DFT results

Compound & Space group & Method & Result & experimental value \\
\hline
NiPtZr$_2$Si$_2$ & #11 & GGA-PBE & calculated band gap E$_g$ 0.0 eV & - \\
Li$_2$SiO$_3$ & #36 & r²SCAN & formation energy -2.8 eV per atom & formation enthalpy = -1648.1 kJ/mol (298 K) \\